Formula  System  Method  Remark  E(solute at its as-cleaved free-surface site) − E(solute on a substitutional site in bulk Mo) [eV]
Ge in bcc Mo at the Σ = 3 symmetric tilt boundary, GB plane (111), rotation axis [11̄0]  areal solute density 1/0.69 nm⁻²  r2SCAN  not checked against measurements  -1.00